First-principles data

[r2SCAN] wolfram in Im-3m, #229, Al_W-O_i pair, 108-site supercell, 4.28 Å apart, sharing 1 host neighbour, O beside 4 W: shortest O-W interatomic distance = 1.96 Å